Simulation summary

With r2SCAN, we obtain for tetragonal Ni2VGa (P4/mmm) a DOS at the Fermi level of 0.48 per eV per atom.
Calculations on orthorhombic CuTaTe3 (Pnma) with r2SCAN+rVV10 yield a DOS at the Fermi level of 0.13 per eV per atom.
Calculations on monoclinic LiGd2RhO6 (P21/c) with r2SCAN yield a DOS at the Fermi level of 0.19 per eV per atom.
With r2SCAN, we obtain for tetragonal TmRu2Ge2 (I4/mmm) a DOS at the Fermi level of 0.43 per eV per atom.